Simulation summary

PBEsol gives Cd3Se2Te in P3m1 a ΔHf of -0.5 eV per atom.